* TiRhAl5 [P4/mmm]: HSE06 elastic stiffness c44 71.23 GPa, ν_VRH 0.255, longitudinal wave velocity of the polycrystalline aggregate 7.223 km/s, transverse elastic wave velocity in the polycrystal 4.140 km/s, Debye temperature Θ_D from the average sound velocity 544.3 K
* TiMoS3Se [Cm], on the lattice of TiZrS3Se: r2SCAN+rVV10 nearest-neighbor distance averaged over all atoms 2.432 angstrom, ⟨d_NN⟩ (Mo site, 6-fold coordination) 2.496 angstrom
* Zr3MoAu2 [P4/mmm, tetragonal], on the lattice of Zr3MoRh2: LDA density of states N(E) averaged over approximately E_F ± 0.2 eV 0.904 states/eV per atom
* Pb3Hf2ZrO9 [P3m1, trigonal]: MACE-MPA-0 (machine-learned potential) elastic stiffness c44 50.02 GPa, ν_VRH 0.299, longitudinal wave velocity of the polycrystalline aggregate 4.828 km/s, transverse elastic wave velocity in the polycrystal 2.586 km/s, Debye temperature Θ_D from the average sound velocity 349.5 K
* La4AsPBr4 [C2/m, monoclinic]: r2SCAN+D3(BJ) average volume per atom 32.0 A^3/atom
* YTiB4 [P6/mmm, hexagonal], on the lattice of YZrB4: r2SCAN ρ_ph(300 K) in the ab plane 10.20 μΩ cm, 300 K lattice-scattering resistivity along c 14.43 μΩ cm, total EPC strength λ 0.303, electron mean free path (EMFP) at 300 K 11.73 nm
* Rb2ZnO2 [I4/mmm, tetragonal]: SevenNet-0 (machine-learned potential) (remark: without LO-TO splitting) top zone-centre optical mode 707 cm⁻¹
* Ta2CrRuN2 [P4mm, tetragonal]: mBEEF density of states N(E) averaged over approximately E_F ± 0.4 eV 0.538 states/eV per atom, energy relative to the composition-weighted average of TaCrN and TaRuN in their P4/nmm forms 8.932 meV per atom
* Ga4AlP4Sb [Imm2], -3% biaxial strain in the (001) plane: GFN1-xTB (tight binding) average volume per atom 22.4 A^3/atom
* MgZnHg4Se4Te2 [Cm, monoclinic]: PBEsol average volume per atom 29.0 A^3/atom
* TiRu3 [P63/mmc, hexagonal], on the lattice of MoRu3: r2SCAN calculated band gap 0.00 eV
* BaIrSnO6 [P312, trigonal]: r2SCAN (remark: not the ground state) maximum site-projected spin moment 1.321 μB
* Ca4Rh2NiPdZn2 [Cm]: r2SCAN crystal density 5.481 g/cm³, nearest-neighbor distance averaged over all atoms 2.690 angstrom, unit-cell edge length a 6.943 angstrom, b lattice parameter 8.675 angstrom, length of lattice vector c 6.955 angstrom, conventional unit-cell parameter β 106.8 °
* NaGeP [R3m]: SevenNet-l3i5+D3(BJ) (machine-learned potential) elastic stiffness c44 18.84 GPa, ν_VRH 0.281, longitudinal wave velocity of the polycrystalline aggregate 4.856 km/s, transverse elastic wave velocity in the polycrystal 2.682 km/s, Debye temperature Θ_D from the average sound velocity 324.1 K
* Y3ScC2Te2 [P3m1]: r2SCAN ΔE_f -1.10 eV/atom
* FeGa2Te4 [P-42m]: optB88-vdW (remark: not the ground state; doubtful: it includes the strain energy of another functional's geometry) ΔE_f -0.16 eV/atom
* Cs2Cd2SSe2 [C2/m], +2% biaxial strain in the (100) plane, other dimensions held: GW (G₀W₀@r2SCAN) calculated band gap 2.64 eV
* LaLuO3 [P-6m2]: PBEsol bulk modulus K 110 GPa
* Sc2InAlN4 [Pm, monoclinic], +1.5% biaxial strain in the (010) plane, other dimensions held: HSE06 calculated minimum direct energy gap 2.950 eV
* MgVI4 [R-3m, rhombohedral], +3.6% uniaxial strain along [11-20], other dimensions held: r2SCAN+D3(BJ) maximum site-projected spin moment 2.831 μB, ΔE vs. the undeformed cell 7.028 meV per atom, uniaxial stress (tension positive) 1.808 GPa
* InGaAl2N4 [R3m, rhombohedral]: SCAN+rVV10 calculated band gap 1.39 eV
* Cd3ZnSe2Te2 [Amm2, orthorhombic]: PBEsol transverse elastic wave velocity in the polycrystal 1.692 km/s, Debye temperature Θ_D from the average sound velocity 183.2 K
* Sc2TiGeN [P4/mmm], on the lattice of Sc2TiSnN: HSE06 calculated band gap 0.00 eV
* La2Fe2AlSiC [Cm, monoclinic]: HISS density of states N(E) averaged over approximately E_F ± 0.4 eV 0.244 states/eV per atom, highest Γ-point phonon frequency of the simulation cell 804.1 cm⁻¹